First-principles data

Task: estimate the r2SCANh result for YLuO$_3$ (R32, rhombohedral).
Answer: calculated lowest direct bandgap 5.736 eV